Calculated properties

| Crystal | Symmetry | System | Method | Specific surface energy [J/m^2] |
|---|---|---|---|---|
| ZnGaSbTe | R3m | (10-14) facet | r2SCAN+rVV10 | 0.73 |